Computed values

Compound & Case & Theory & Remark & Result \\
\hline
thermal ALD of CoSi on Co/Si-terminated CoSi(100) from Co(Me-amd)2, then SiH3N(CH3)2 & doses: 10 Pa for 2 s then 100 Pa for 10 s, with 5 s purges, Me-amd: N,N'-dimethylacetamidinate & a mean-field microkinetic model on RPBE//rev-vdW-DF2 (worse than guessing on published processes) & this model missed its lab check; growth from the precursor alone may be false; the precursor already loosens a ligand as it lands; the model has no sink for the precursor's carbon, so any that stays limits growth; unlimited, CVD-like growth from an endless supply of gas, off the film's composition, with solid C favoured & net areal density of Co atoms added per cycle at 100 °C 1.4 atoms/nm²; net areal density of Si atoms added per cycle at 100 °C 2.9 atoms/nm²; net areal density of Co atoms added per cycle at 300 °C 66 atoms/nm²; net areal density of Si atoms added per cycle at 300 °C 130 atoms/nm²; net areal density of Co atoms added per cycle at 400 °C 180 atoms/nm²; net areal density of Si atoms added per cycle at 400 °C 360 atoms/nm² \\
1.5% biaxially compressed SiO2/Si(001) & model's 68 O atoms bonded to two Si in the amorphous SiO2 in a stack & PBEsol on HSE06 geometries & atoms' shifts narrowly missed their lab check; one small model of the interface & average initial-state oxygen 1s core-level binding energy shift with respect to the mean line position within the amorphous SiO2 0.05 eV; minimum initial-state O 1s core-level shift relative to the mean line inside the amorphous SiO2 -0.26 eV; max. initial-state O 1s BE shift (vs. mean BE inside the a-SiO2) 0.37 eV \\
unsupported (101) nanosheet comprising 6 cationic layers of t-Hf0.5Zr0.5O2 (P42/nmc) & indexed on a 3.6 × 3.6 × 5.2 Å cell, Hf and Zr in alternate planes, bare, doped with 2 Y for Hf and 1 O vacancy per 45 Å² cell, dopants in the second cation layer & PBEsol on r²SCAN+rVV10 geometries & not checked against measurements & energy of solution of cubic bixbyite Y2O3 with formation of monoclinic HfO2 -0.694 eV per Y; Δ(E_vac,near − E_vac,far) on doping (faces near to and far from the dopants) -1.02 eV \\
anatase-type TiO2 with 3 Ga on the Ti sublattice and 1 Ga in interstitial positions per 12 formula units & most stable of the configurations tested, unstressed, P1 space group, axes in the ideal anatase setting with a ≤ b & r²SCAN+rVV10 & not checked against measurements; includes local shifts around the defects & mean polar displacement Δ_Ti along a 0.004 Å; mean polar off-centring of titanium along the b axis 0.019 Å; site-averaged Ti polar displacement δ_c 0.016 Å; ionic contribution to the polarization based on formal charges 9.0 μC cm⁻² \\